Compound, Case, Theory, Remark, Result
Si(111) with one F on each top Si atom, "etch step (*Si)3Si• + C2F6(g) → (*Si)3SiF + CF3(CF2)(g) (the dangling bond taking F from C2F6), 1.15 nm² slab cell", r2SCAN+rVV10, this method missed its lab check on barriers; semilocal DFT tends to lower or remove radicals' barriers, "forward activation barrier starting from the adsorbed reactant 1.02 eV; ETS relative to the separated reactants 0.75 eV; transition-state energy relative to the adsorbed products 1.35 eV; overall barrier height with desorption, max(Ej − Ei) for state j after state i 1.02 eV"
amorphous SiO2 surface bearing 4.1 OH per square nanometer, "etch step (*O)3Si(OH) + H2O(g) + NH3(g) → (*O)2Si(OH)2 + *OH + NH3(g) (H2O breaking the Si-O back bond, with NH3 as the proton's relay), reaction site: Si, initial bonds to O: 1.59, 1.62, 1.64 and 1.65 Å, bond broken: 1.62 Å, cell area: 1.45 nm²", RPBE//r2SCAN+rVV10, "r2SCAN+rVV10 missed its lab check on barriers; one patch of a glass that a learned potential made; one site of one small amorphous model; the saddle covers only part of the step; the surface is metastable, as it has a lower form", "E(TS) − E(adsorbed reactants) 1.47 eV; ETS (relative to separated reactants) 0.50 eV; backward activation energy Ea,b (adsorbed products as reference) 0.12 eV"